{"compound": "Zn₂Cd₂S₃Te", "space_group": "R3m", "system": "Cl_Te defect, on 1 of 4 sublattice sites", "method": "r2SCAN", "calculated max. energy gap near EF [eV]": 1.185, "calculated occupied-unoccupied gap [eV]": 0.000}
{"compound": "BaPdAg2In4", "space_group": "R-3m", "system": "(10-10) surface, 4.0 Å film", "method": "HSEsol", "density of states within about 0.2 eV of the Fermi energy [states/eV per atom]": 0.532}
{"compound": "Al₄Ni₂PtCo(110) slab", "space_group": "P4mm", "system": "thickness t = 8.1 Å", "method": "PBEsol", "γ_surf [J/m2]": 1.75}
{"compound": "VAgBeO₄", "space_group": "I4̄", "system": "Vac_Ag (q = 0) defect, 35-atom simulation cell", "method": "DSH", "remark": "doubtful: the k-mesh, or the interpolation on it, may be too coarse", "calculated max. energy gap near EF [eV]": 4.210, "calculated occupied-unoccupied gap [eV]": 0.519}